DFT results

At the DFT-HSE06 level, a thin (001)-oriented layer of IrGeSe (around 14 Å in thickness, indices relative to the ordered structure's axes, outermost Se exchanged for S) shows a theoretical energy gap of 0.00 eV.
At the r2SCAN+SOC level, Nb2CN (Cmc21) shows a theoretical energy gap of 0.00 eV.
At the DFT-HSE06 level, orthorhombic ZnSiAsP (I212121, No. 24) shows a theoretical energy gap of 1.87 eV.
At the HSE12s level, monoclinic GaCd2CuTeS3 (Cm, No. 8) shows a theoretical energy gap of 1.86 eV.
According to DFT-HSE06, a (001)-oriented surface of tetragonal scandium iridium oxide (Sc2IrO6) (P42/mnm, No. 136) (14.0 Å thick layer) has a theoretical energy gap of 0.00 eV.
According to r2SCAN+D3(BJ), tetragonal Ag4Cu intermetallic (P4/mmm, No. 123) has a theoretical energy gap of 0.00 eV.
At the DFT-HSE06 level, orthorhombic zirconium nickel boride (ZrNiB4) (Cmmm, No. 65) shows a theoretical energy gap of 0.00 eV.
At the HISS+SOC level, a (100)-oriented surface of orthorhombic rubidium nickel antimonide (Rb2NiSb2) (Cmcm, No. 63) (14.7 Å thick layer) shows a theoretical energy gap of 1.16 eV.
According to r2SCAN0, monoclinic calcium lanthanum indium selenide (Ca2LaInSe4) (P2/m, No. 10) has a theoretical energy gap of 1.17 eV.
According to DFT-HSE06, tetragonal sodium indium gallium sulfide (Na2InGaS4) (I-4, No. 82) has a theoretical energy gap of 3.43 eV.
Experiment gives bulk Ca2Nb2O7 (phase not stated) a band gap of 4.3 eV (powder). At the DFT-PBEsol level, a (110)-oriented surface of monoclinic calcium niobium oxide (Ca2Nb2O7) (C2/m, No. 12) (5.5 Å thick layer) shows a theoretical energy gap of 3.93 eV.
At the DFT-HSE06 level, La4Sb3Bi (I4/mmm) shows a theoretical energy gap of 0.00 eV.
According to DFT-HSE06, a thin (101)-oriented layer of MgSc4Ag intermetallic (ca. 13 Å thick) has a theoretical energy gap of 0.00 eV.
In the lab, bulk AgSbS2 (phase not stated) shows a band gap of 1.73 eV. At the MS1 level, a (001)-oriented surface of monoclinic AgSbS2 (P2/c, No. 13) (10.8 Å thick layer) shows a theoretical energy gap of 1.57 eV.
According to WC, a (110)-oriented surface of tetragonal MgScHfFe intermetallic (P4mm, No. 99) (4.3 Å thick layer) has a theoretical energy gap of 0.00 eV.
According to HSE12+SOC, a thin (11-20)-oriented layer of MgZnIn intermetallic (thickness of about 9 Å, with substitution of the outermost In by Tl) has a theoretical energy gap of 0.00 eV.
According to DFT-PBEsol, CsRbSe (P4/nmm) has a theoretical energy gap of 1.83 eV.
At the DFT-HSE06 level, a (110)-oriented surface of cubic SnPo (F-43m, No. 216) (12.7 Å thick layer) shows a theoretical energy gap of 0.54 eV.
At the DFT-r2SCAN level, a (110)-oriented surface of tetragonal Ta8Ir intermetallic (I4/mmm, No. 139) (13.7 Å thick layer) shows a theoretical energy gap of 0.00 eV.
According to DFT-PBEsol, a (11-20)-oriented surface of hexagonal TiPtGa intermetallic (P63/mmc, No. 194) (6.5 Å thick layer) has a theoretical energy gap of 0.00 eV.
At the DFT-HSE06 level, the (101) surface of VPt3Zn2 (P4/mmm) (10.7 Å film) shows a theoretical energy gap of 0.00 eV.
At the HSEsol+SOC level, orthorhombic CaIrGaSn intermetallic (Cmc21, No. 36) shows a theoretical energy gap of 0.00 eV.
According to DFT-HSE06, a (110)-oriented surface of tetragonal Co4PdAl5 intermetallic (P4/mmm, No. 123) (4.0 Å thick layer) has a theoretical energy gap of 0.00 eV.
At the evGW@r2SCAN level, Mg4TeS3 (Cm) shows a theoretical energy gap of 3.94 eV.